{"compound": "Rb2PbTe2 (rubidium lead telluride)", "space_group": "Ibam", "system": "neutral Rb vacancy (V_Rb), 30-atom cell", "method": "r2SCAN", "total spin moment ms of the cell [Bohr magnetons]": 1, "maximum site-projected spin moment [Bohr magnetons]": 0.136}
{"compound": "Ca4OCl6", "space_group": "P63mc", "system": "F dopant on an O site (F_O), 1 in 4", "method": "r²SCAN+D3(BJ)", "total spin moment ms of the cell [Bohr magnetons]": 1, "maximum site-projected spin moment [Bohr magnetons]": 0.093}
{"compound": "Ba3MnNb2O9 (barium manganese niobium oxide)", "space_group": "P-3m1", "system": "neutral O vacancy (V_O) (next to 2 Nb), 30-atom cell", "method": "r2SCAN", "total spin moment ms of the cell [Bohr magnetons]": 10, "maximum site-projected spin moment [Bohr magnetons]": 4.255}
{"compound": "Li2MnF5 (lithium manganese fluoride)", "space_group": "C2/c", "system": "neutral Li vacancy (V_Li), 32-atom cell", "method": "PBEsol", "total spin moment ms of the cell [Bohr magnetons]": 1, "maximum site-projected spin moment [Bohr magnetons]": 3.272}
{"compound": "BaI2O6", "space_group": "C2/c", "system": "N dopant on an O site (N_O) (site 3 of 3), 1 in 24", "method": "PBEsol", "total spin moment ms of the cell [Bohr magnetons]": 1, "maximum site-projected spin moment [Bohr magnetons]": 0.603}
{"compound": "fergusonite-type MoCaO4", "system": "Re dopant on a Mo site (Re_Mo), 1 in 4", "method": "PBEsol", "total spin moment ms of the cell [Bohr magnetons]": 1, "maximum site-projected spin moment [Bohr magnetons]": 0.378}
{"compound": "Rb2ZrBr6 (rubidium zirconium bromide)", "space_group": "I4/m", "system": "neutral Br vacancy (V_Br) (5-fold site), 36-atom cell", "method": "PBEsol", "total spin moment ms of the cell [Bohr magnetons]": 1, "maximum site-projected spin moment [Bohr magnetons]": 0.173}
{"compound": "K3Nb2BiO9 (potassium niobium bismuth oxide)", "space_group": "P-3m1", "system": "N dopant on an O site (N_O) (next to 2 Nb), 1 in 18", "method": "r2SCAN", "total spin moment ms of the cell [Bohr magnetons]": 1, "maximum site-projected spin moment [Bohr magnetons]": 0.581}
{"compound": "In7NiSe8 (indium nickel selenide)", "space_group": "P3m1", "system": "close pair", "method": "r²SCAN+rVV10", "total spin moment ms of the cell [Bohr magnetons]": 4, "maximum site-projected spin moment [Bohr magnetons]": 1.408}
{"compound": "Rb2MgMnF6", "space_group": "Fm-3m", "system": "Au substituting for Mg, 1 in 4", "method": "r2SCAN", "total spin moment ms of the cell [Bohr magnetons]": 19, "maximum site-projected spin moment [Bohr magnetons]": 4.468}
{"compound": "CrAsSe", "space_group": "Pca21", "system": "neutral Se vacancy (V_Se), 24-atom cell", "method": "r2SCAN", "total spin moment ms of the cell [Bohr magnetons]": 24, "maximum site-projected spin moment [Bohr magnetons]": 3.288}
{"compound": "NbVO5 (niobium vanadium oxide)", "space_group": "Pnma", "system": "Zr dopant on a vanadium site (Zr_V), 1 in 4", "method": "r2SCAN", "remark": "doubtful", "total spin moment ms of the cell [Bohr magnetons]": 1}